With GGA-PBE, we obtain for the point defect F_i^{×} in cubic zinc fluorozirconate (simulation box of 32 atoms) a calculated largest gap near E_F of 5.660 eV and a calculated HOMO-LUMO energy gap ΔE_HL of 0.641 eV.